Q: What does PBEsol give for CaAl2C2 (space group P-3m1, No. 164)?
A: The formation energy from the elements is -0.26 eV atom⁻¹.

Q: What does PBEsol give for CaPt5 (space group P6/mmm)?
A: The formation energy from the elements is -0.50 eV atom⁻¹.

Task: estimate the r²SCAN+D3(BJ) result for buetschliite (K2CaC2O6) (remark: doubtful: it includes the strain energy of another functional's geometry).
Answer: formation energy from the elements -2.22 eV atom⁻¹

Q: What does WC give for TaNbN (space group P4/nmm, No. 129)?
A: The formation energy from the elements is -0.83 eV atom⁻¹.